CaAgAs (P-62m) by MS2 -> calculated VBM–CBM gap 0.00 eV